DFT results

Li2UZr2S6 in C2/m, #12 by r²SCAN -> modulus of the U atomic spin moment with SO coupling 2.07 μ_B